| Formula | Case | Method | Remark | Result |
|---|---|---|---|---|
| uncovered W(110) substrate | one impact of a neutral 50 eV Ar atom, incident along the surface normal, impact point 0.1 Å from the centre of the widest gap among the topmost atoms, path 1.57 Å from one top W and 1.73 Å from another top W, substrate at 0 K | r2SCAN molecular dynamics | one trajectory, not a mean | maximum depth d_max of Ar below the topmost host atom (negative above it) 0.86 angstrom; closest-approach distance r_min of the projectile to any tungsten atom 1.48 angstrom; maximum W recoil energy in the slab 13.71 eV |
| F-bearing amorphous SiO₂, rearranged | one impact of a neutral 25 eV Ar atom, incident along the normal, aimed at a point 0.1 Å from the highest atom, which is F, on a line that passes 0.10 Å from F 0.8 Å above the top and 1.02 Å from Si 0.4 Å below the top, slab at 0 K | r2SCAN molecular dynamics | the slab is thin for this impact; one trajectory, not a mean; a learned potential made the glass | maximum depth d_max of Ar below the topmost host atom (negative above it) 3.20 angstrom |